Calculated properties

At the r2SCAN+rVV10 level, orthorhombic ZrAgBa2S5 (Cmc2_1) shows a principal component of the electric field gradient at the silver site of -7.07 ×10²¹ V/m², a (Vxx − Vyy)/Vzz at the Ag site of 0.38, a principal component of the electric field gradient at the zirconium site of -4.18 ×10²¹ V/m², a (Vxx − Vyy)/Vzz at the Zr site of 0.72, an abs(CQ) for Zr of 17.8 MHz and a frequency of the uppermost Zr NQR line of 4.94 MHz. According to r2SCAN+rVV10, orthorhombic UTlLiTe3 (Cmcm) has a principal component of the electric field gradient at the lithium site of -0.039 ×10²¹ V/m², a (Vxx − Vyy)/Vzz at the Li site of 0.51, an abs(CQ) for Li of 0.037 MHz, a frequency of the uppermost Li NQR line of 0.020 MHz, a principal component of the electric field gradient at the thallium site of 5.83 ×10²¹ V/m² and a (Vxx − Vyy)/Vzz at the Tl site of 0.35. According to r2SCAN, trigonal Bi2PtLi (P-3m1) has a principal component of the electric field gradient at the lithium site of -0.16 ×10²¹ V/m², a (Vxx − Vyy)/Vzz at the Li site of 0.00, an abs(CQ) for Li of 0.150 MHz, a frequency of the uppermost Li NQR line of 0.075 MHz, a principal component of the electric field gradient at the bismuth site of 10.2 ×10²¹ V/m² and a (Vxx − Vyy)/Vzz at the Bi site of 0.00. According to r2SCAN, La4MgRu (F-43m) has a principal component of the electric field gradient at the magnesium site of -0.27 ×10²¹ V/m², a (Vxx − Vyy)/Vzz at the Mg site of 0.00, an abs(CQ) for Mg of 1.31 MHz, a frequency of the uppermost Mg NQR line of 0.393 MHz, a principal component of the electric field gradient at the ruthenium site of 6.60 ×10²¹ V/m² and a (Vxx − Vyy)/Vzz at the Ru site of 0.00. At the r2SCAN level, tetragonal Cu3Sr2As4 (P-4m2) shows a principal component of the electric field gradient at the strontium site of 1.10 ×10²¹ V/m², a (Vxx − Vyy)/Vzz at the Sr site of 0.46, an abs(CQ) for Sr of 8.12 MHz and a frequency of the uppermost Sr NQR line of 1.33 MHz. At the r2SCAN level, orthorhombic In6Mn6Y (Imm2) shows a principal component of the electric field gradient at the yttrium site of 1.63 ×10²¹ V/m² and a (Vxx − Vyy)/Vzz at the Y site of 0.22. At the r2SCAN+rVV10 level, Y8BiSb5 (I-4) shows a principal component of the electric field gradient at the bismuth site of 17.3 ×10²¹ V/m², a (Vxx − Vyy)/Vzz at the Bi site of 0.00, an abs(CQ) for Bi of 176 MHz and a frequency of the uppermost Bi NQR line of 29.4 MHz. According to r2SCAN, CoAsS (P213) has a principal component of the electric field gradient at the cobalt site of -3.15 ×10²¹ V/m², a (Vxx − Vyy)/Vzz at the Co site of 0.00, an abs(CQ) for Co of 32.0 MHz, a frequency of the uppermost Co NQR line of 6.86 MHz, a principal component of the electric field gradient at the arsenic site of 25.7 ×10²¹ V/m² and a (Vxx − Vyy)/Vzz at the As site of 0.00.